DFT results

## reduced-density amorphous InGaZnO₄ (ρ = 5.24 g cm⁻³), O atom (bonded to 2 In, 1 Ga and 1 Zn at 1.94 to 2.28 Å), melt-quench model no. 2, without defects
r2SCAN with semicore states results
remark: such values missed their lab check; a learned potential made the glass
¹⁷O QCC (C_Q): 2.50 MHz